Simulation summary

## monoclinic zirconia in #14, complex formed by a Cl-on-O substitution and a Ta-on-Zr substitution, charge -1, spin 1/2, on the O site with 3 Zr at a mean 2.09 Å, about C1 symmetry, nucleus: Zr with 6 O at 2.03 to 2.26 Å and 1 Cl at 2.60 Å, 3.64 Å from the atom with the most spin
r2SCAN on HSE06 geometries results
remark: hardly checked against measurements for such a metal; this charge is never the stable one; the isotropic part is numerically unsure by about 3 MHz; the isotropic part lacks core polarization; in a test radical the isotropic part was over 25% off the all-electron value
isotropic ⁹¹Zr hyperfine coupling a: -12.6 MHz

## ZrSiO4 in I41/amd, F on O's site next to a vacancy of Zr, charge 0, spin 1/2, about C1 symmetry, nucleus: Zr with 8 O at 1.98 to 2.41 Å, 2.41 Å from the atom with the most spin
PBEsol on HSE06 geometries results
remark: this charge is never the stable one; the isotropic part is numerically unsure by about 3 MHz; the isotropic part lacks core polarization
isotropic ⁹¹Zr hyperfine coupling a: 5.91 MHz